formula & space group & case & functional & remark & result \\
\hline
Si2Cl6 adsorbed on bare W(110) & - & coverage 0.88 per nm², reacted: split into SiCl (on W), SiCl2 (on W) and 3 × Cl (on W), 1 Si-Si and 3 Si-Cl bonds opened & rev-vdW-DF2 & the same calculation in r2SCAN+rVV10 missed its lab check; other products may be lower & reactive chemisorption energy, gas-phase reference (negative = exothermic) -7.30 eV \\
InGaZnO$_4$ (amorphous, surface OH: 6.9 nm⁻²) & - & band of the Ga-O stretch of OH bonded to Ga (the higher in wavenumber of 2 such; one mode per cell), 1.2 nm² cell & r2SCAN+rVV10 & such values missed their lab check in r2SCAN+rVV10; one small patch, and a learned potential made the glass & harmonic frequency 682 cm-1; harmonic wavenumber with deuterium substituted for hydrogen 668 cm-1 \\
clean Ru(0001) surface & - & (2,4-dimethylpentadienyl)(ethylcyclopentadienyl)ruthenium adsorbed on a full inhibitor layer of acetylacetone (enol) (bound by Hacac → C5H7O2* + ½ H2; 2.5 per nm²), less one molecule per cell,, 1.57 nm² cell & transition-state theory on r2SCAN+rVV10 & not checked against measurements; with estimated vibrations & Arrhenius parameter E$_a$ of molecular desorption at 250 °C 0.97 eV; log₁₀ of the Arrhenius prefactor for desorption of the intact molecule, in s⁻¹, at 250 °C 18.9; log10 k$_{des}$ (k$_{des}$ in s⁻¹) for desorption of the intact molecule at 150 °C 7.3; log10 k$_{des}$ (k$_{des}$ in s⁻¹) for desorption of the intact molecule at 250 °C 9.5; log10 k$_{des}$ (k$_{des}$ in s⁻¹) for desorption of the intact molecule at 350 °C 11.0 \\
monoclinic HfO$_2$ & - & Fe interstitial defect, with the pure elements as reservoirs & rev-vdW-DF2 with HSE06 band edges & a lower state may be missing; not checked against measurements & formation energy with the Fermi level at midgap 2.50 eV; favored charge state for the Fermi level at the gap center 2 e \\
an adatom of Hf on free-standing monolayer 2H-WS2 & - & - & HSE06 & the same atoms are lower as another defect; the spin is unsure; such sites, shapes and spins missed their lab check & total magnetic moment (spin only) in charge state 0 4 μ_B \\
GaAs & - & Ni-on-Ga substitution, charge -1, 2 unpaired electrons, no free-carrier scattering, 1e20 defects/cm³ & PBEsol (partly with r2SCAN force constants) + T-matrix and Boltzmann transport & the same calculation in r2SCAN missed its lab check on dopants that give free carriers; the defect's scattering is probably a little low; leaves out scattering by the defect's spin or reorientation; from a small supercell, whose images affect the defect strongly; sensitive to a small gap between the defect's levels & thermal conductivity (lattice part, 200 K) 24.1 W m⁻¹ K⁻¹; thermal conductivity (lattice part, 400 K) 13.9 W m⁻¹ K⁻¹; thermal conductivity (lattice part, 600 K) 9.79 W m⁻¹ K⁻¹ \\
Si3≡C• dangling bond near the Al$_2$O$_3$/4H-SiC(0001) interface & - & 1.1 Å into the 4H-SiC from interface 2, the C face, (000-1), of 4H-SiC against Al2O3 & HISS & one site in one model; one charge is only metastable; the same calculation in HSE06 failed its lab check & +1/0 trap level above the valence band edge of 4H-SiC -0.06 eV \\
Rh(111) with 1.0 F/nm² on the terrace & - & etch step *Rh + *F → RhF(g) (the Rh is an adatom, and takes F from the terrace), 0.99 nm² cell & r2SCAN+rVV10 & not checked against measurements; r2SCAN+rVV10's magnetism here may be an artefact & reaction energy with the products still adsorbed -0.11 eV; reaction energy to the most stable adsorbed product state found -0.50 eV \\
one F atom replacing one O atom in amorphous In-Ga oxide (In:Ga atomic ratio 1:1) & - & at an O site originally bonded to Ga at 1.82 Å, In at 2.03 Å, Ga at 2.11 Å & HISS & a learned potential made the glass; not checked against measurements; one site in one model & O vacancy filling energy relative to ½F$_2$ (q = 0 empty, q = +1 filled, E$_F$ at the CBM, negative if exothermic) -3.69 eV; O vacancy filling energy relative to ½F$_2$ (q = +2 empty, q = +1 filled, E$_F$ at the CBM, negative if exothermic) -6.16 eV \\
amorphous In-Ga-Zn oxide (In:Ga:Zn = 1:1:2) & - & Zn atom (bonded to 4 O; 3.14 Å from the defect) at interstitial H (charge -1; as H on metal; nearest metals In at 1.8 Å, In at 2.0 Å, In at 2.9 Å, Zn at 3.0 Å and Zn at 3.0 Å) & LAK on r2SCAN geometries & such values missed their lab check; a learned potential made the glass; usually not the lowest form at this charge; includes a lasting rearrangement of the glass & ⁶⁷Zn quadrupole coupling constant (C_Q) 30.3 MHz \\
the first intermediate in the aqueous cleavage of the Ge-O bond of Ge(OH)2F-OSiH3 (a cluster model of SiGe's oxide) by H3PO4 & - & 3 further explicit waters, etchant at 1 mol/L, associative path; at this point: adduct & B3LYP-D4/C-PCM & - & Ge(central)–O(leaving) bond length 1.806 Å \\
amorphous In2O3 & - & O atom (bonded to 4 In; 3.23 Å from the defect) at an O vacancy (charge +2; the missing O was bonded to 4 In; nearest metals In at 2.3 Å, In at 2.5 Å, In at 2.5 Å, In at 2.6 Å and In at 3.1 Å) & LAK on r2SCAN geometries & such values missed their lab check; a learned potential made the glass & ¹⁷O quadrupole coupling constant (C_Q) 2.18 MHz \\
gas-phase reaction PbEt4 → PbEt3 + Et & - & - & PBE0-D3(BJ) & - & length of the Pb-C bond to the dissociating ligand before dissociation 2.246 Å; total Mayer-Wiberg bond order to the leaving ligand 0.84; relaxed bond stiffness (inverse compliance) of the bond being cleaved 169 N/m; sum of Bader atomic charges over the leaving ligand in the reactant -0.29 e; bond snapping energy (electronic, unrelaxed fragments) 260 kJ mol⁻¹ \\
the reaction MoO2Br2* → MoOBr2* + O* on Mo(110) precovered with 3.6 C2H5 per nm² & - & 1.12 nm² cell & RPBE//rev-vdW-DF2 & the layer rearranges into a higher form than its reference, and a lower one may exist & saddle-point energy with respect to the gaseous reactant -2.41 eV; coverage-induced shift of the transition-state energy from its clean-surface value, both relative to the gas phase 0.56 eV \\
SiC & P6$_3$mc, No. 186 & H_i at the (0001) single Shockley SF (4,2), 6H polytype, Zhdanov numbers counted towards the Si face, charge +1 & HSE06 on r2SCAN geometries & not checked against measurements & energy of segregation from the guest's lower-energy side of the polar fault to its preferred site within or next to the fault (negative when bound) 0.000 eV \\
amorphous SiO$_2$ with 4.1 OH per 100 Å² of surface & - & reaction [C11H19O2]* + Ru(tmm)(CO)3 → [C11H19O2]Ru(tmm)(CO)2* + CO (Ru(tmm)(CO)3 = tricarbonyl(trimethylenemethane)ruthenium) at a full inhibitor layer of 2,2,6,6-tetramethyl-3,5-heptanedione (enol) (bound by Hthd + OH* → C11H19O2* + H2O; 1.4 per nm²), less one molecule per cell,, 1.45 nm² cell, gas at 10 Pa & transition-state theory on HSE06-D3(BJ)//r2SCAN+rVV10 & not checked against measurements; from a constrained structure, not a true saddle; one patch of a glass that a learned potential made; the final products' energy is unknown; the slab has a lower form; with estimated vibrations & log10 of the net rate per site in s⁻¹ at 150 °C, ignoring competing reactions -45.3; log10 of the net rate per site in s⁻¹ at 250 °C, ignoring competing reactions -37.0; log10 of the net rate per site in s⁻¹ at 350 °C, ignoring competing reactions -31.3 \\